Computed values

We ran LDA on the yttrium scandium gallium oxide YScGa2O6 [P2_1/c] (-1% (001) biaxial strain) and found that its average electron effective mass is 0.39 m₀.
We ran LDA on the tin tungsten oxide SnWO5 [I4mm] (under 6 GPa) (remark: doubtful) and found that its average electron effective mass is 1.19 m₀.
We ran r2SCAN+rVV10 on ordered W0.25Mo0.75Te2 [P-6m2] (+3% uniaxial deformation along [1-100], cell otherwise fixed) and found that its average electron effective mass is 0.80 m₀.
When the tantalum oxide Ta2O5 [Pmm2] ((001) biaxial strain, ε∥ = -3%, ε⊥ = 0) is calculated with r2SCAN+rVV10, the average electron effective mass is 0.59 m₀.